{"compound": "bare Ni(111)", "system": "surface Ni atom (bonded to 9 Ni, and to Zn of the adsorbate; level with the adsorbate-free surface's top heavy atom; one of 3 alike) beside the adsorbed product of the step ZnEt2 → ZnEt* + Et*, coverage 1.20 per nm²", "method": "PBEsol ΔSCF on r2SCAN+rVV10 geometries", "remark": "its lab check passed, but had no case like this; its calibration, in a metal, may not carry over; the product may have lower forms; about the mean of a spin-split line", "Ni 2p3/2 binding energy (referenced to the Fermi level, calibrated to one measured line) [eV]": 851.91}
{"compound": "pristine Mo(110)", "system": "Ni atom (in C10H9Ni; bonded to 4 C, and to 4 Mo of the surface) of reacted NiCp2 (split into C10H9Ni (on Mo) and H (on Mo)), 0.89 nm⁻² coverage", "method": "r2SCAN ΔSCF on r2SCAN+rVV10 geometries", "remark": "its lab check passed, but had no case like this; its calibration, in a metal, may not carry over; other products may be lower; less sure for a transition metal in a compound", "Ni 2p3/2 binding energy (referenced to the Fermi level, calibrated to one measured line) [eV]": 853.21}
{"compound": "OH/H-terminated Si(100)-(2×1) (one of each per dimer, all OH on the same side of the dimer row)", "system": "Ni atom (in C10H10Ni; bonded to 8 C) of reacted NiCp2 (inserted into a surface Si-Si bond), 0.85 nm⁻² coverage", "method": "HSE06 ΔSCF on r2SCAN+rVV10 geometries", "remark": "its lab check passed, but had no case like this; the surface is metastable, as it has a lower form; its calibration, in a metal, may not carry over; other products may be lower; less sure for a transition metal in a compound", "Ni 2p3/2 core-level binding energy (CLBE, from the surface's pre-adsorption vacuum level, aligned to one measured peak) [eV]": 858.62}
{"compound": "clean (010)-oriented NiSi surface (Pnma convention, b shorter than a and c)", "system": "surface Ni atom (bonded to 6 Si, and to Ti of the adsorbate; 1.5 Å below the adsorbate-free surface's top heavy atom; one of 2 alike) beside intact adsorbed TiI4, 0.89 nm⁻² coverage", "method": "PBEsol ΔSCF on r2SCAN+rVV10 geometries", "remark": "its lab check passed, but had no case like this; the thin slab distorts; the surface is metastable, as it has a lower form; partly dissociated, with a bond stretched by over 18%; its calibration, in a metal, may not carry over; at best metastable, as a reacted form is lower", "Ni 2p3/2 binding energy (referenced to the Fermi level, calibrated to one measured line) [eV]": 853.26}